First-principles data

amorphous oxide with a metal composition of In:Ga:Zn = 2:3:1, Ga atom (bonded to 4 O at 1.83 to 1.96 Å), pristine structure from quench run 2
functional: r²SCAN
remark: such values missed their lab check; a learned potential made the glass
quadrupole coupling C_Q of ⁷¹Ga: 28.2 MHz
field-gradient asymmetry η: 0.36

clean Ge(001)-(2×1), reaction SbH3(g) → SbH2* + H* (dissociative adsorption) at neighbouring atoms of two dimers in one row (bare Ge and bare Ge), surface supercell of 2.56 nm²
functional: transition-state theory on r²SCAN+rVV10
remark: this method missed its lab check on barriers; a barrierless path may exist
log10 of the rate constant of crossing the barrier in s⁻¹ (from the adsorbed state, 300 °C): 9.9
log10 of the rate constant of crossing the barrier in s⁻¹ (from the adsorbed state, 400 °C): 10.3
log10 of the rate constant of crossing the barrier in s⁻¹ (from the adsorbed state, 500 °C): 10.5

interstitial H in amorphous In-Ga-Zn oxide (In:Ga:Zn = 1:3:2), charge -1, with H bonded to Ga at 1.88 Å, In at 1.89 Å, Zn at 1.96 Å, and 2.33 Å from the nearest O
functional: r²SCAN
remark: a learned potential made the glass; this method's wavenumbers just missed their lab check
highest harmonic wavenumber of H: 1430 cm-1
Bader charge of H: -0.48 e

the gas-phase dissociative electron attachment e⁻ + SnH3I → SnH2I + H⁻
functional: r²SCAN-D4//ωB97X-D3(BJ)
remark: not checked against measurements
thermochemical threshold energy at 0 K: 2.27 eV

the gas-phase reaction Ti(NMe2)4 + H2O → Ti(NMe2)3(OH) + HNMe2
functional: CCSD(T)//PBE0-D3(BJ)
remark: not checked against measurements
reaction enthalpy at 298 K: -43.9 kJ/mol

aqueous species MoF4(H2O)2⁻, octahedral, S = 3/2
functional: ωB97M-V/SMD//B3LYP-D4 with no outer waters
HOMO energy: -7.294 eV
LUMO energy (may be a diffuse state): 0.709 eV
continuum solvation energy: -422.3 kJ/mol
dipole moment (about the center of mass): 16.51 D

hydroxylated monoclinic HfO2(001), with 7.6 bridging OH per nm², reaction O-H* + ZrCp(NMe2)3 → O-Zr(C5H5)(NMe2)2* + HNMe2 (first ligand exchange), 1.06 nm² cell
functional: RPBE//r²SCAN+rVV10
remark: not checked against measurements; includes a rearrangement after desorption
desorption energy of the gaseous product: -0.21 eV

gaseous pentacarbonyliron (Fe(CO)5), C atom (bonded to O and Fe; the higher in binding energy of 2 such; one of 2 alike), gas phase, single molecule
functional: r²SCAN+rVV10
bond length C-O: 1.14 Å
bond length C-Fe: 1.79 Å

substrate-free Hf0.5Zr0.5O2 film with a thickness of 5 cation layers, cut parallel to the (111) plane of the polar Pca21 crystal, pristine surfaces, applied biaxial strain +1.5%, c-axis polarization, Hf and Zr occupying alternate cation planes
functional: r²SCAN+rVV10
remark: not checked against measurements
mean cation Bader charge in cation layer 1 (counted from the polarization's positive face): 2.63 e
mean cation Bader charge in cation layer 2 (counted from the polarization's positive face): 2.67 e
mean cation Bader charge in cation layer 3 (counted from the polarization's positive face): 2.67 e
mean cation Bader charge in cation layer 4 (counted from the polarization's positive face): 2.68 e
mean cation Bader charge in cation layer 5 (counted from the polarization's positive face): 2.65 e

(1,5-cyclooctadiene)(ethylcyclopentadienyl)iridium adsorbed on bare Cu(111), molecular adsorption, coverage 0.67 nm⁻²
functional: r²SCAN+rVV10
deformation energy of the surface: 0.01 eV
deformation energy of the adsorbate: 0.03 eV
interaction energy of the deformed adsorbate and surface: -1.26 eV
nonlocal dispersion term of the adsorption energy: -0.82 eV

beta-Ga2O3 (C2/m, no. 12), (Ge_Ga + V_Ga) complex, charge -1, spin 1/2, on the Ga site with 4 O at a mean 1.84 Å and the Ga site with 4 O at a mean 1.84 Å, about Cs symmetry, nucleus: O with 4 Ga at 1.87 to 2.12 Å, 2.56 Å from the atom with the most spin, mean of 2 alike
functional: HSE
remark: this charge is never the stable one
principal ¹⁷O hyperfine value (smallest in size): 0.37 MHz
principal ¹⁷O hyperfine value (middle in size): 0.60 MHz
principal ¹⁷O hyperfine value (largest in size): -22.0 MHz
core-polarization part of the isotropic ¹⁷O hyperfine coupling: 5.93 MHz

initially bare InP(110), after adsorbing 1.4 Cl per nm², 1.47 nm² cell
functional: r²SCAN+rVV10
mean Bader charge (added Cl bonded to 1 P): -0.58 e
mean Cl-P bond length (added Cl bonded to 1 P): 2.079 Å